Co6Ir [R-3m]; r2SCAN meta-GGA; formation energy: 0.01 eV per atom
N6Ta3Ti [#12]; r2SCAN meta-GGA; formation energy: -1.37 eV per atom
MoN5Zr3 [#11]; r2SCAN meta-GGA; net magnetic moment: 0.00 μB per atom
CuAlTeS [Cc]; r2SCAN meta-GGA; formation energy: -0.65 eV per atom